Simulation summary

Compound & Symmetry & System & Theory & Remark & Highest Γ-point phonon frequency [cm-1] \\
\hline
Pb2SnI6 & R-3m & - & DFT-LDA & without LO-TO splitting & 151 \\
ScCu4Al & F-43m & - & r²SCAN & without LO-TO splitting & 340 \\
SrLa$_{2}$Te$_{2}$F$_{4}$ & I4/mmm & - & r2SCAN+D3(BJ) & without LO-TO splitting & 365 \\
TiSiO$_{4}$ (titanium orthosilicate) & Pnc2 & - & PET-MAD-S 1.6+D3(BJ) (machine-learned potential) & without LO-TO splitting & 879 \\
Sr4TeSe3 & R-3m & - & optB88-vdW & without LO-TO splitting & 188 \\
Zn$_{6}$S$_{5}$Se & P3m1 & - & GGA-PBEsol & without LO-TO splitting & 336 \\
HgCu$_{4}$ & I4/m & +2% [110] uniaxial strain & HSE & without LO-TO splitting & 181 \\
B$_{4}$AlSb$_{3}$As$_{2}$ & Imm2 & - & SevenNet-0 (machine-learned potential) & without LO-TO splitting & 593 \\